Calculated properties

## Ba4IrAg [C2/c]
r2SCAN results
field gradient Vzz (Ir): -20.6 ×10²¹ V/m²
field gradient's asymmetry (Ir): 0.69
quadrupole coupling size (Ir): 407 MHz
highest NQR line (Ir): 219 MHz

## monoclinic intermetallic Ca₄PtBi [C2/c]
r2SCAN results
field gradient Vzz (Pt): -7.08 ×10²¹ V/m²
field gradient's asymmetry (Pt): 0.84

## triclinic rubidium potassium mercury fluoride (Rb₂KHg₃F₁₂) [P1̄]
r2SCAN results
computed least direct gap: 0.57 eV
computed band gap with spin-orbit coupling: 0.25 eV

## tetragonal potassium magnesium tin telluride (K₂MgSnTe₄) [I4̄2m]
r2SCAN+rVV10 results
rms displacement along one axis at 0 K (K): 0.068 Å
rms displacement along one axis at 0 K (Mg): 0.065 Å
rms displacement along one axis at 0 K (Sn): 0.041 Å
rms displacement along one axis at 0 K (Te): 0.044 Å

## TiSi₂(001) [Cmcm]/orthorhombic TlI(111) Schottky contact
r2SCAN+rVV10 with HSE06 band edges results
remark: this method failed a lab check: a barrier's change between two metals on one substrate
electron barrier: 0.78 eV

## cubic intermetallic In₇Ga [Fm3̄m]
r2SCAN results
energy above hull: 50 meV/atom

## Mg4CdTe5 [P3m1], electrons
HSE06 with spin–orbit coupling results
Seebeck coefficient at 600 K (doping 1e+18 per cm³): -360 μV/K
Seebeck coefficient at 600 K (doping 1e+19 per cm³): -165 μV/K
Seebeck coefficient at 600 K (doping 1e+20 per cm³): -44 μV/K

## orthorhombic scandium cobalt silicide (Sc₂Co₂Si) [Immm]
r2SCAN with spin–orbit coupling results
orbital moments (spins along b, Sc): -0.010 μB
orbital moments (spins along b, Si): 0.003 μB
orbital moments (spins along c, Sc): -0.004 μB
orbital moments (spins along c, Co): 0.050 μB
orbital moments (spins along c, Si): 0.002 μB

## cubic GaN(110)/sulvanite-type Cu₃VSe₄(110) junction
r2SCAN+rVV10 results
work of separation: 0.90 J/m²
interface dipole: -0.66 eV

## orthorhombic strontium platinum silicide (Sr₃Pt₂Si₂) [Immm]
r2SCAN results
daylight through a 10 nm film: 36 %

## rhombohedral magnesium aluminum vanadium oxide (Mg₂AlVO₆) [R3]
r2SCAN results
hole polaron mass: 5.5 m_e

## molybdenite (MoS₂) [P6₃/mmc], Bi at the Mo position
DD-RSH-CAM results
remark: further charges may be stable
zero phonon line (electron capture at charge 0): 1.04 eV
relaxation energy (electron capture at charge 0): 0.03 eV
emission peak if radiative (electron capture at charge 0): 1.01 eV
emission width at 300 K (electron capture at charge 0): 0.10 eV